DFT results

cubic GaSb, Cd dopant on a Ga site (CdGa); HSE06; nearest-neighbour distance d$_{NN}$ of Cd (neighbour: Sb), charge 0 2.72 Å; Cd displacement from the ideal lattice site, charge state 0 0.00 Å; nearest-neighbour distance d$_{NN}$ of Cd (neighbour: Sb), charge -1 2.71 Å; Cd displacement from the ideal lattice site, charge state -1 0.01 Å
B3 AlSb, Cd dopant on an Al site (CdAl); r²SCAN+rVV10 (remark: this charge state isn't settled); nearest-neighbour distance d$_{NN}$ of Cd (neighbour: Sb), charge 0 2.67 Å; Cd displacement from the ideal lattice site, charge state 0 0.25 Å